[r²SCAN+rVV10] a bilayer of GaSe-type Ga2SSe (S-Ga-Ga-Se from the bottom) on GaSe with its upper layer shifted 5/12 of the cell's long diagonal from AbbA AccA stacking, sites lettered from the bottom, anions in capitals, strained to a common lattice, AbbA BaaB is at 1/3 (remark: not checked against measurements): energy relative to AbbA BaaB stacking = 7.80 meV per unit cell, vertical separation between the closest atomic planes of neighboring layers = 3.315 Å, electrostatic potential step Δφ across the slab (vacuum above minus below) = 208.0 mV
[RPBE ΔSCF on r²SCAN+rVV10 geometries] bare W(110) slab, C atom (in C11H10Co2O5; bonded to O and Co, and to 4 W of the surface) of the adsorbed product of the step CCTBA → CO* + C11H10Co2O5* (CCTBA dissociates at its Co-C bond), areal coverage of 0.88 per square nanometer (remark: not checked against measurements; the product may have lower forms): core-level C 1s binding-energy shift (relative to C bonded to O and Co in gaseous CCTBA, a mean over 6 such atoms, after adding the adsorbate-free surface's work function) = -3.65 eV
[HSE06+D3(BJ)] an O vacancy near the interface of amorphous Al2O3 on monolayer MoS2, 5.3 Å into the amorphous Al2O3 from interface 2, at a site bonded to 3 Al (remark: one site in one model; one charge is only metastable; a nearby site is lower; a lower state of another sort isn't counted; not converged with the cell's size; a lower structure may be missing; this method missed its lab check): trap energy above the valence band of 1L MoS2, +2/+1 transition = 3.42 eV, (+2/+1) charge transition level relative to the monolayer MoS2 CBM, measured downward = -1.30 eV, trap energy ET − EV for the +2/+1 transition, with respect to the a-Al2O3 valence band = 4.30 eV, E_CBM(a-Al2O3) − ε(+2/+1) = 1.13 eV, trap energy above the valence band of 1L MoS2, +2/0 transition = 2.77 eV, (+2/0) charge transition level relative to the monolayer MoS2 CBM, measured downward = -0.65 eV
[r²SCAN+rVV10] a shorted capacitor of tetragonal (P42/nmc) Hf0.5Zr0.5O2 (100) between O-ended IrO2(100) electrodes, 8 cation planes thick, ordered alloy, clamped to the polar phase's lattice, pseudocubic indices, fourfold axis in the plane along the polar phase's long axis, rutile IrO2 strained to fit the film, abrupt single-domain model (remark: the same calculation in HSE06 missed its lab check; an electrode reconstructed): n-type Schottky barrier height ΦBn (mean of the two interfaces) = 2.66 eV, hole injection barrier averaged over the top and bottom electrodes = 2.05 eV
[r²SCAN] InGaZnO4:Te (R3m, 11.1% substitution on the Ga site, [Te] = 1.4×10²¹ cm⁻³), crystalline, Ga and Zn in distinct layers, ordered neutral dopants, lattice constants fixed at pristine r2SCAN values, dopant site symmetry m, SOC neglected (remark: not checked against measurements; another form is close in energy, and other methods may prefer it): v_doped/v_undoped (conduction band velocity, supercell folding corrected, at the filling level for one electron per dopant) = 0.94, spectral weight of the unfolded conduction band at the hypothetical EF for n = N_dopant = 75 %, fraction of conduction-band weight on tellurium at the level one electron per dopant would fill to = 5.7 %, host CB weight on the substitution site before doping (at EF for one electron per dopant) = 1.8 %
[rev-vdW-DF2] Pt(CH3)2(CO)2 adsorbed on Si-terminated PtSi(011) (axes b < a < c) precovered with 5.7 I per nm², 1.58 nm² cell (remark: a rough estimate, and no saddle): adlayer penetration energy, referenced to the gas-phase molecule = 0.92 eV
[HSE06] w-AlN, Hf-vacancy pair (HfAl–VN), charge 0, spin 1, about Cs symmetry, nucleus: Al with 3 N at 1.90 to 1.92 Å, 2.92 Å from the atom with the most spin, mean of 2 alike (remark: the isotropic part lacks core polarization): a_iso(²⁷Al) = 99.2 MHz, ²⁷Al dipolar hyperfine coupling b (A∥ = a_iso + 2b) = 8.60 MHz
[HISS] monoclinic HfO2 [P21/c], N on O's site next to N on O's site, on the O site with 3 Hf neighbours at a mean 2.08 Å and the O site with 3 Hf neighbours at a mean 2.08 Å, net spin 1 μB at charge +1 and 0 μB at charge 0 (remark: it has rearranged away from the named sites; one charge is never the lowest (negative U); the host also self-traps holes; such barriers missed their lab check, and real ones can be far lower): activation barrier for capture of a hole at charge 0, Marcus model = 0.83 eV
[HSE06] diamond-cubic Ge [No. 227], substitutional Ag dopant (AgGe), at the measured lattice, charge -2, spin 1/2, about Cs symmetry, nucleus: Ge with 4 Ge at 2.44 to 2.45 Å, 3.99 Å from the atom with the most spin, mean of 3 alike (remark: probably depends on the cell's size; sensitive to the k-mesh; the isotropic part lacks core polarization): ⁷³Ge principal hyperfine coupling constant of smallest magnitude = -5.47 MHz, principal HFCC A(⁷³Ge), intermediate in magnitude = -5.63 MHz, germanium-73 hyperfine interaction along the principal axis of strongest coupling = -9.28 MHz
[HSE06] 4H-SiC [P63mc], B on Si's site next to a vacancy of Si, in its lowest form at each charge (remark: the spin is unsure; the pair may not be bound; not checked against measurements): Fermi level above EV at which the stable charge state changes between -1 and -2, for a hydrostatic volume change of -1.5% = 1.751 eV, Fermi level above EV at which the stable charge state changes between -1 and -2, for a hydrostatic volume change of +1.5% = 1.781 eV, CTL (-1/-2) referenced to the valence band edge, -2% in-plane biaxial strain on (001) = 1.677 eV, CTL (-1/-2) referenced to the valence band edge, +2% in-plane biaxial strain on (001) = 1.700 eV, Fermi level above EV at which the stable charge state changes between -1 and -2, for the lowest-energy defect orientation at -1% strain under uniaxial stress along [100] = 1.695 eV, Fermi level above EV at which the stable charge state changes between -1 and -2, for the lowest-energy defect orientation at +1% strain under uniaxial stress along [100] = 1.744 eV
[HSE06] zinc-blende Si0.5Ge0.5, substitutional Mn on the Si site (MnSi), an ordered alloy, charge -1, spin 2, about Cs symmetry, nucleus: Si with 4 Ge at 2.37 to 2.41 Å, 3.95 Å from the atom with the most spin, mean of 3 alike (remark: may be spin-contaminated; the isotropic part lacks core polarization): ²⁹Si HFC Axx (principal value of smallest magnitude) = -5.31 MHz, ²⁹Si principal hyperfine coupling constant (intermediate in magnitude) = -5.47 MHz, ²⁹Si principal hyperfine coupling constant of largest magnitude = -6.85 MHz
[GGA-PBEsol] bare ruthenium (0001) substrate, band of the C-C stretch of CH bonded to two C and Co (mixed with the bend of CH bonded to two C and Co; the higher in wavenumber of 2 such; 2 modes per cell) at the reacting site after the step CoCp(CO)2 → Co(C5H5)(CO)* + CO*, A_cell = 1.0 nm² (remark: such values missed their lab check in r2SCAN+rVV10; the product may have lower forms): harmonic freq. (intensity-weighted avg.) = 1351 cm^-1
[HSE06] ordered Hf0.5Zr0.5O2 [No. 7], C-Y pair (CO–YZr), polar orthorhombic phase, Hf and Zr in alternate (001) planes, charge +2, spin 1/2, on the O site with 2 Hf and 2 Zr at a mean 2.19 Å, about C1 symmetry, nucleus: Hf with 6 O at 2.02 to 2.30 Å and 1 C at 2.26 Å, 2.26 Å from the atom with the most spin: Voronoi atomic spin population ρ = 0.077 electrons, local s-channel spin population (PAW-sphere projection) = 0.001 electrons, p-orbital spin population in the atom's PAW sphere = 0.006 electrons, Nd↑ − Nd↓ in the atom's PAW sphere = 0.066 electrons
[rev-vdW-DF2//r²SCAN+rVV10] HfF4 (100) surface, reaction Hf* + 4 F* + DME(g) → Hf vacancy + HfF4(DME)(g) (DME = 1,2-dimethoxyethane) at a top Hf atom (originally bonded to 6 F), A = 1.52 nm² per surface cell (remark: not checked against measurements): total reaction energy per atom removed = 1.46 eV
[r²SCAN molecular dynamics] rearranged form of amorphous InGaZnO4 with OH, then modified (added HF: 3.4 per nm²), recoil ejection of ZnF from the surface, kick along the outward normal to the group ZnF as a whole with ligands that it shared with its neighbours, which has 3 Zn-O and 1 F-Zn bonds to the surface and whose Zn lies 1.29 Å below the highest atom, 1.16 nm² cell at 0 K (remark: not checked against measurements; a learned potential made the glass): estimated outward kinetic energy of the ejected ZnF(OH) after a recoil of 10.21 eV = 1.18 eV, estimated outward kinetic energy of the ejected ZnF(OH) after a recoil of 11.22 eV = 1.80 eV
[HSE06-D3(BJ) on r²SCAN+rVV10 geometries] 4L GaS (AbbA/CaaC/AbbA/BccB), atomic planes listed from the bottom, A/B/C for anions and a/b/c for cations (remark: not checked against measurements): electrostatic potential step Δφ across the slab (vacuum above minus below) = -6.9 mV, vertical 2D polarization (up is positive) = -0.061 pC/m